Q: What does r²SCAN+rVV10 give for an isolated MgO(100) slab of 7 cation planes built from the B1 (Fm-3m) phase (1 Be_Mg in a bare 3×3 cell of 79 Å², dopants in the first subsurface cation layer) (remark: not checked against measurements)?
A: The mean doping-induced bond-vector change in cation layer 7 from the dopant-side face is 0.00 Å.